{"formula": "(01-12) InF3", "case": "top In atom (originally bonded to 6 F) carrying 3 H (the surface has 3 F fewer), 1.17 nm^2 surface supercell", "xc": "r2SCAN+rVV10", "remark": "a state may be metastable", "Bader charge of the In atom [e]": 1.70, "total Bader charge of the ligands [e]": -1.02, "outward displacement of the In atom [Å]": 0.36, "length of the In atom's shortest bond to the surface [Å]": 2.09, "number of the In atom's remaining bonds to the surface": 3}
{"formula": "clean bixbyite In2O3(111)", "case": "top In atom (originally bonded to 5 O) carrying 3 Cl and 2 py (the surface has 3 H on its O atoms; py = pyridine), 1.78 nm^2 surface supercell", "xc": "r2SCAN+rVV10", "remark": "a state may be metastable", "Bader charge of the In atom [e]": 1.81, "total Bader charge of the ligands [e]": -1.79, "outward displacement of the In atom [Å]": 2.49, "length of the In atom's shortest bond to the surface [Å]": 2.12, "number of the In atom's remaining bonds to the surface": 1}
{"formula": "rhombohedral molybdenum(IV) sulfide", "case": "Mo-site In", "xc": "r2SCAN+rVV10", "remark": "this charge state isn't settled", "Bader charge of the In atom (defect charge 0) [e]": 1.36, "Bader charge of the In atom (defect charge -1) [e]": 1.36}
{"formula": "tetragonal hafnium dioxide", "case": "Hf-site In", "xc": "r2SCAN", "remark": "this charge state isn't settled", "Bader charge of the In atom (defect charge +1) [e]": 2.02}
{"formula": "fluorite calcium difluoride", "case": "Ca-site In", "xc": "r2SCAN", "Bader charge of the In atom (defect charge +1) [e]": 2.22, "Bader charge of the In atom (defect charge -1) [e]": 0.96, "Bader charge of the In atom (defect charge -3) [e]": -0.40}
{"formula": "Si (elemental silicon)", "case": "substitutional In dopant", "xc": "r2SCAN", "remark": "may be far off, from a poor partition", "Bader charge of the In atom (defect charge 0) [e]": 0.26, "Bader charge of the In atom (defect charge -1) [e]": 0.22}
{"formula": "As2Se3", "sg": "C2/m", "case": "In on As's site, on the 4i site with 6 Se neighbours at a mean 2.68 Å", "xc": "r2SCAN+rVV10", "Bader charge of the In atom (defect charge 0) [e]": 1.23}